Calculated properties

With DFT (PBE), we obtain for Na2Sr6BiSbO12 (space group R-3) a mass density of 5.367 g/cm3, an average nearest-neighbor distance of 2.227 Å, a unit cell dimension a of 9.971 Å, a c of 11.80 Å, an average distance from Bi to its 6 nearest neighbors of 2.132 Å and an average distance from Sb to its 6 nearest neighbors of 2.034 Å. With DFT-LDA, we obtain for the (1 1 0) face of hafnium titanate (space group Pmc2_1, #26) (t_film = 7.1 Å) (remark: doubtful: it includes the strain energy of another functional's geometry) an E_surf of 0.59 J/m^2. Calculations on the (11-20) surface of TiNbC (space group P3m1) (7.6 Å film) with DFT (PBE) yield a N(E) within ~0.2 eV of EF of 0.819 states/eV per atom. Calculations on a nanosheet of CdZnCl4 (space group C2/m, #12) (2 layers thick) with DFT-LDA yield an ionisation energy of 8.09 eV. Calculations on HfZrSi2O8 (space group I-4m2) with HSE06 hybrid DFT yield a calculated largest eigenvalue gap in the neighborhood of the Fermi level of 6.632 eV and a calculated E_LUMO − E_HOMO of 6.632 eV. With HSE06 hybrid DFT, we obtain for the (11-20) surface of RbLi2H3 (space group P-3m1) (10.0 Å film) (remark: doubtful: the cells may differ in a second way, such as a distortion that only some of them made, so their differences needn't come from the stated change) a calculated minimum direct band gap of 2.863 eV. Calculations on Zn5S3SeTe (space group Imm2, #44) with Stillinger-Weber (force field) yield a Voigt–Reuss–Hill shear modulus of 28.38 GPa, an E_Hill of 76.75 GPa, a Poisson's ratio (Voigt–Reuss–Hill average) of 0.352, an aggregate compressional wave velocity VP of 5.146 km s⁻¹, a polycrystalline shear wave velocity of 2.458 km s⁻¹ and a ΘD (elastic) of 292.6 K. Calculations on a nanosheet of BiSbSe2Te (space group C2/m, #12) (1-layer-thick film) with PBE+D3(BJ) yield a cleaving energy of 0.41 J/m^2. With HSE06@PBE, we obtain for the (1 0 0) face of HgZn2Se3 (space group Imm2, #44) (t_film = 8.2 Å) an ionisation energy of 6.18 eV. With HSE06 hybrid DFT, we obtain for the (11-20) face of MgSnCS (space group R3m, #160) (t_film = 3.8 Å) a calculated minimum direct band gap of 1.844 eV. With r2SCAN meta-GGA, we obtain for the (11-20) face of HfWN2 (space group P-6m2, #187) (t_film = 8.8 Å) a vacuum work function of 4.34 eV. With r2SCAN meta-GGA, we obtain for Nb4AsP3 (space group Cc, #9) a calculated E_LUMO − E_HOMO of 0.000 eV.